First-principles data

| compound | space group | system | theory | result |
|---|---|---|---|---|
| ilmenite-type MgSnO3 | R-3 | (11-20) surface, 7.9 Å film | GGA-PBEsol | electron affinity 5.40 eV |
| BiSb₃Se₃Te₃ | Cm, no. 8 | S_Se (site 2 of 3), substituted fraction x = 1/9 | HSE06@PBE | theoretical max. energy gap near E_F 0.412 eV; theoretical ε(lowest unoccupied) − ε(highest occupied) 0.412 eV |